Computed values

We ran GGA-PBEsol on Ga6AsSb5 in C2 and found that its lattice constant a is 6.019 Å, its lattice parameter b is 18.16 Å and its c-axis length is 6.049 Å.
When neutral interstitial C in Pd8Si2P in P-1 (33 atoms per supercell, pure elements as reference) is calculated with GGA-PBEsol, the E_form is 2.74 eV.